First-principles data

When non-polar orthorhombic (Pbcn) HfO2 with Si on 6.25% of the cation sites (clamped to the polar phase's (111) plane at +3% biaxial strain, in its own lowest orientation, one quasi-random Hf30Si2O64 cell) is calculated with r2SCAN+rVV10 (remark: not checked against measurements), the ΔE relative to the m-phase film is 26.6 meV per formula unit.
We ran GGA-PBEsol on Si-doped polar orthorhombic Hf₀.₅Zr₀.₅O₂ (Pca2₁) with Si on 6.25% of cation sites (lattice-matched to the polar phase's (001) plane under 0% biaxial strain, own minimum-energy orientation, cation disorder from a single Hf₁₅Zr₁₅Si₂O₆₄ SQS) (remark: not checked against measurements; the monoclinic phase is strongly distorted) and found that its ΔE relative to the m-phase film is 33.8 meV per formula unit.
When antipolar orthorhombic (Pbca) ZrO2 with Si on 6.25% of the cation sites (clamped to the polar phase's (111) plane at +2% biaxial strain, in its own lowest orientation, one quasi-random Zr30Si2O64 cell) is calculated with DFT-LDA (remark: not checked against measurements), the ΔE relative to the m-phase film is 37.2 meV per formula unit.